PET-MAD-S 1.6 (machine-learned potential) run on SnGeSiN4 [Pm], neutral Si-on-Ge antisite (site 2 of 2), 28-atom cell, from the pure elements finished: formation energy E_f = -2.47 eV
GGA-PBEsol run on hexagonal WC, neutral oxygen interstitial, 36-atom supercell, C-rich conditions finished: formation energy E_f = 3.30 eV
vdW-DF-cx run on monoclinic In2AlPAs2 [Cm, no. 8], neutral aluminum on the phosphorus site, 36-atom supercell, elemental reference states (remark: doubtful: it includes the strain energy of another functional's geometry) finished: formation energy E_f = 2.71 eV
GGA-PBEsol run on Ge6SeTe5 [Cm], neutral Te vacancy (site 1 of 5), 36-atom cell, from the pure elements finished: formation energy E_f = 2.31 eV
MACE-MPA-0 (machine-learned potential) run on triclinic SnGe3Si8 [P1, no. 1], neutral silicon vacancy defect (site 4 of 8), 24-atom supercell, elemental reference states finished: formation energy E_f = 2.33 eV
PBE+D3(BJ) run on Bi2Sb2SeTe5 [Cm], neutral Bi vacancy (site 1 of 2), 30-atom cell, from the pure elements finished: formation energy E_f = 2.47 eV
r²SCAN run on rhombohedral TaNb2VC3 [R3m, no. 160], neutral niobium vacancy defect (3-fold site), 28-atom supercell, elemental reference states finished: formation energy E_f = 3.94 eV
r²SCAN run on cubic Pt3Cd [Pm-3m, no. 221], neutral cadmium vacancy defect, 32-atom supercell, Pt-rich conditions finished: formation energy E_f = 0.99 eV
SevenNet-l3i5 (machine-learned potential) run on A-type Y2O3, neutral oxygen vacancy defect (4-fold site), 30-atom supercell, O-rich conditions finished: formation energy E_f = 6.86 eV
GGA-PBE run on W2MoS6, neutral molybdenum on the tungsten site (site 1 of 2) in a sheet, 27-atom supercell, elemental reference states finished: formation energy E_f = -0.11 eV
GGA-PBEsol run on Li3Ga2 [R-3m], neutral Ga-on-Li antisite (next to 7 Ga and 7 Li), 35-atom cell, Ga-rich finished: formation energy E_f = 0.08 eV
GGA-PBEsol run on monoclinic PtSn4 [C2/c, no. 15], neutral oxygen interstitial, 30-atom supercell, Sn-rich conditions finished: formation energy E_f = -1.63 eV
SevenNet-0 (machine-learned potential) run on LaGaO3 [Imma], neutral La vacancy, 30-atom cell, from the pure elements finished: formation energy E_f = 12.25 eV
GGA-PBEsol run on rhombohedral Sc3AlO6 [R3, no. 146], neutral oxygen vacancy defect (site 2 of 2), 40-atom supercell, elemental reference states finished: formation energy E_f = 6.68 eV
r²SCAN run on Zr2TiSe6, neutral Ti vacancy in a sheet, 36-atom cell, from the pure elements (remark: doubtful: it includes the strain energy of another functional's geometry) finished: formation energy E_f = 7.13 eV
AM05 run on wurtzite AlN [P63mc], neutral N vacancy, under +1% of biaxial strain in the (0001) plane, 36-atom cell, Al-rich (remark: doubtful: it includes the strain energy of another functional's geometry) finished: formation energy E_f = 3.15 eV
GGA-PBE run on Li4Ag2InBi [R3m], neutral Li-on-Ag antisite (next to 1 Bi, 3 In and 10 Li), 32-atom cell, from the pure elements (remark: doubtful: it includes the strain energy of another functional's geometry) finished: formation energy E_f = 0.03 eV
PBE+D3(BJ) run on trigonal HfNbS4 [P-3m1, no. 164], neutral niobium vacancy defect, 24-atom supercell, elemental reference states finished: formation energy E_f = 4.93 eV
PET-OMat-S (machine-learned potential) run on monoclinic HfTi4C2N3 [Cm, no. 8], neutral nitrogen vacancy defect (site 1 of 3), 30-atom supercell, elemental reference states finished: formation energy E_f = 2.84 eV
DFT-LDA run on monoclinic In2Ga2AlP5 [Cm, no. 8], neutral phosphorus vacancy defect (next to 1 Al, 2 Ga and 1 In), 30-atom supercell, elemental reference states (remark: doubtful: it includes the strain energy of another functional's geometry) finished: formation energy E_f = 3.45 eV
GGA-PBEsol run on trigonal In3P2Sb [P3m1, no. 156], neutral phosphorus self-interstitial, biaxial ε∥ = +2% in (0001) ({111} in cubic indices), 24 atoms/cell, μi from the pure elements (remark: doubtful) finished: formation energy E_f = 1.83 eV
GGA-PBE run on tetragonal Ti2SnN3Br [P4/mmm, no. 123], neutral nitrogen vacancy defect (5-fold site), 28-atom supercell, elemental reference states (remark: doubtful: it includes the strain energy of another functional's geometry) finished: formation energy E_f = 1.40 eV
GGA-PBE run on W3MoSi8 [Pmmm], neutral W vacancy (site 2 of 2), 24-atom cell, from the pure elements finished: formation energy E_f = 3.14 eV
GGA-PBE run on orthorhombic LiAlH4 [Cmm2, no. 35], neutral hydrogen vacancy defect (site 1 of 2), +0.75% biaxial (110) strain, 48-atom supercell, elemental reference states (remark: doubtful: it includes the strain energy of another functional's geometry) finished: formation energy E_f = 1.07 eV